First-principles data

With r²SCAN, we obtain for Co3 Fe5(110) surface (Im-3m, no. 229) a surface formation energy of 2.71 J/m2.

Calculations on LaScCo2C2 (P-4m2) with PBEsol yield a formation energy per atom of -0.30 eV per atom.

With r2SCAN+DMFT at 600 K with a fixed double counting, we obtain for FeNi3 (P63/mmc) (double counting: fixed, bands: r2scan, kelvin: 600) a spectral weight on magnetic ions normalised to the total at the poorer edge of the DMFT energy gap, assigned 0 if there is no gap or a broad band sets it of 0.00 % and a DMFT average long-lived local moment per Fe atom of 2.46 μ_B.

With r²SCAN, we obtain for In1 Si6 (P-3m1, no. 164) an atomic volume of 21.3 Å3/atom.

Calculations on O1 Se1 W1 (Pnma, no. 62) with r2SCAN+rVV10 yield a crystal density of 9.49 g cm⁻³, an energy relative to the most stable decomposition products of 61 meV/atom and an atomization energy per atom of 5.97 eV per atom.

Calculations on Cu2WO6 (P-1) with r²SCAN yield an atomic volume of 12.0 Å3/atom.

With r²SCAN, we obtain for Cd1 Fe1 O3 (Pnma, no. 62) (remark: the magnetic order is undecided) a maximum local magnetic moment of 3.19 μ_B, a magnetisation μ0M of 0.00 T, a magnitude of the spin polarisation P at the Fermi energy of 0.00 % and an energy by which FM order is favored over the best competing order of -1 meV per magnetic atom.

With r²SCAN, we obtain for Ga2 Ir1 O5 (C2/c, no. 15) a maximum local magnetic moment of 0.42 μ_B, a magnetisation μ0M of 0.00 T and an energy by which FM order is favored over the best competing order of -37 meV per magnetic atom.

Calculations on Te7 Ti3 (P2_1/m, no. 11) with r2SCAN+rVV10 yield a crystal density of 5.93 g cm⁻³, an energy relative to the most stable decomposition products of 38 meV/atom, an atomization energy per atom of 3.94 eV per atom and an electronic density of states at the Fermi level N(EF) of 0.42 per eV per atom.

With r²SCAN, we obtain for W3CrPt8 (Cmmm) an atomic volume of 15.0 Å3/atom.

With AFQMC on cohesion (with the RPA's size correction), we obtain for C3 N6 Y2 (C2/m, no. 12) an AFQMC cohesive energy of 6.37 eV per atom and a correlation fraction of the cohesive energy (E_coh^corr/E_coh) of 36 %.

With r2SCAN+U, we obtain for CuCd3O4 (P-4m2) a magnetic moment of 0.00 μ_B/atom.

Calculations on N1 Zn2 (R-3m, no. 166) with r²SCAN yield an electronic density of states at the Fermi level N(EF) of 0.062 per eV per atom.

With r²SCAN, we obtain for Ca3YFe4Sn12 (Pm-3n) a bulk modulus B0 of 60 GPa.

Calculations on Ge1 O5 Ru2 (P2_1, no. 4) with r²SCAN yield an atomic volume of 10.3 Å3/atom.

Calculations on Ba2BiCoO5 (P-1) with r2SCAN+U yield a maximum local magnetic moment of 2.71 μ_B, a magnetisation μ0M of 0.00 T and an energy by which FM order is favored over the best competing order of -7 meV per magnetic atom.

With r²SCAN, we obtain for B1 Be1 W1 (Cmcm, no. 63) a bulk modulus B0 of 240 GPa.

With HSE06, we obtain for Ag4 O5 Se1 (I-4, no. 82) a calculated VBM–CBM gap of 1.20 eV.

With r2SCAN+rVV10, we obtain for Ge1 Si2 Te5 (P2_1/c, no. 14) a formation energy per atom of -0.05 eV per atom.

Calculations on Hf2 Ta5 W6 (R-3m, no. 166) with r²SCAN yield a crystal density of 16.69 g cm⁻³, an energy relative to the most stable decomposition products of 59 meV/atom, an atomization energy per atom of 7.77 eV per atom and an electronic density of states at the Fermi level N(EF) of 0.44 per eV per atom.

Calculations on Co1 Ge1 Mn1 (P6_3mc, no. 186) with r²SCAN yield an atomic volume of 12.8 Å3/atom.

With PBEsol, we obtain for Co2 Rh1(203) surface (Pnma, no. 62) a surface formation energy of 2.45 J/m2.

With r2SCAN+rVV10, we obtain for Sc6Zr2S9 (P-31m) a formation energy per atom of -2.10 eV per atom.

Calculations on D022 VPd3 (I4/mmm, no. 139) (double counting: fixed, kelvin: 600) with PBEsol+DMFT at 600 K with a fixed double counting yield a spectral weight on magnetic ions normalised to the total at the poorer edge of the DMFT energy gap, assigned 0 if there is no gap or a broad band sets it of 0.00 %.

Calculations on Ga1 O4 Tc1(100) surface (I4_1md, no. 109) with r²SCAN yield a workfunction of 5.74 eV.

With r²SCAN, we obtain for Ca3ZrO5 (Pnnm) an atomic volume of 13.7 Å3/atom.

Calculations on B2 Ba2 F14 Si1 (P1, no. 1) with r²SCAN yield a r2SCAN electronic dielectric constant of 2.08.

Calculations on Fe1 Mo1 Pt2 (I4/mmm, no. 139) with r²SCAN yield a formation energy per atom of -0.27 eV per atom.

Calculations on B1 Fe1 Mn1(10-10) surface (P6_3mc, no. 186) (spin-restricted) with PBEsol yield a surface formation energy of 3.40 J/m2.

Calculations on Ge2 O5 Ti2 (P2_1, no. 4) with r2SCAN+U (remark: the magnetic order is undecided) yield a maximum local magnetic moment of 0.63 μ_B, a magnetisation μ0M of 0.03 T, a magnitude of the spin polarisation P at the Fermi energy of 4 % and an energy by which FM order is favored over the best competing order of -1 meV per magnetic atom.

Calculations on As1 Cr1 S1 (Pmn2_1, no. 31) with r²SCAN yield a maximum local magnetic moment of 2.81 μ_B, a magnetisation μ0M of 0.65 T and an energy by which FM order is favored over the best competing order of 7.2 meV per magnetic atom.

Calculations on Al2 O4 Pd1 (P-1, no. 2) with r²SCAN yield a crystal density of 5.17 g cm⁻³, an energy relative to the most stable decomposition products of 178 meV/atom and an atomization energy per atom of 5.59 eV per atom.